Computed values

* β-Si3N4(0001) slab with 6.0 NH2 and 6.0 NH surface sites per nm², reaction N-Ta(NH2)2(NMe2)2* + NH3 → N-Ta(NH2)3(NMe2)* + HNMe2 (co-reactant's ligand exchange; following N-H* + Ta(NMe2)5 → N-Ta(NMe2)4* + HNMe2 and then N-Ta(NMe2)4* + NH3 → N-Ta(NH2)(NMe2)3* + HNMe2 and then N-Ta(NH2)(NMe2)3* + NH3 → N-Ta(NH2)2(NMe2)2* + HNMe2; the grafted Ta is bonded to one NH of the surface), computational cell spanning 1.50 nm^2: r2SCAN+rVV10 highest occupied level of the slab (before the step, relative to vacuum) -4.37 eV, lowest unoccupied level of the slab (before the step, relative to vacuum) -1.06 eV, change in the cell's outward dipole (at the transition state, from the surface before the step) 0.06 e Å
* monoclinic HfO2(-111) hydroxylated to 2.3 terminal OH/nm² and 2.3 bridging OH/nm², reaction O-H* + ZnCl2 → O-ZnCl* + HCl (first ligand exchange), computational cell spanning 1.31 nm^2: r2SCAN+rVV10 highest occupied level of the slab (before the step, relative to vacuum) -7.02 eV, lowest unoccupied level of the slab (before the step, relative to vacuum) -2.18 eV, change in the cell's outward dipole (at the transition state, from the surface before the step) -0.04 e Å